orthorhombic Sr2TaNb4CO8 (space group Fmm2, #42), dopant pair: middle; PBEsol; electronic density of states near the Fermi level (within about 0.4 eV) 0.206 states/eV per atom
NbSe5 (space group Cmcm), sheet, 3 layers; HISS; electronic density of states near the Fermi level (within about 0.2 eV) 0.216 states/eV per atom
monoclinic Y2Co2Sn (space group P2/m, #10); PBEsol+DMFT; maximum dynamically screened moment of a d shell in the paramagnetic state 0.450 μB; largest equal-time local magnetic moment of any d shell 1.484 μB; quasiparticle mass renormalization 1.608
cubic NbCo2Cu (space group Fm-3m, #225), substitutional silver on the copper site (AgCu), substitution level 1/8; r2SCAN; unit cell dimension a 5.824 angstrom; mean distance between the dopant and its 8 nearest neighbours 2.583 angstrom; change in cell volume per atom 1.341 %